{"formula": "YCoSi2", "sg": "Cmcm", "xc": "PBEsol + Boltzmann transport", "remark": "the same calculation in r2SCAN missed its lab check", "a-axis phonon-limited resistivity at 295 K [micro-ohm cm]": 20.4, "b-axis phonon-limited resistivity at 295 K [micro-ohm cm]": 70.1, "electron-phonon resistivity at 295 K along [001] [micro-ohm cm]": 15.3, "directionally averaged electron-phonon resistivity at 295 K [micro-ohm cm]": 23.3}
{"formula": "MoCo2B4", "sg": "Immm", "xc": "PBEsol + Boltzmann transport", "remark": "the same calculation in r2SCAN missed its lab check", "a-axis phonon-limited resistivity at 295 K [micro-ohm cm]": 9.99, "b-axis phonon-limited resistivity at 295 K [micro-ohm cm]": 8.55, "electron-phonon resistivity at 295 K along [001] [micro-ohm cm]": 13.9, "directionally averaged electron-phonon resistivity at 295 K [micro-ohm cm]": 10.4}
{"formula": "LuAlSi", "sg": "Cmcm", "xc": "RPBE + Boltzmann transport", "remark": "the same calculation in r2SCAN missed its lab check", "a-axis phonon-limited resistivity at 295 K [micro-ohm cm]": 11.6, "b-axis phonon-limited resistivity at 295 K [micro-ohm cm]": 28.0, "electron-phonon resistivity at 295 K along [001] [micro-ohm cm]": 15.4, "directionally averaged electron-phonon resistivity at 295 K [micro-ohm cm]": 16.1}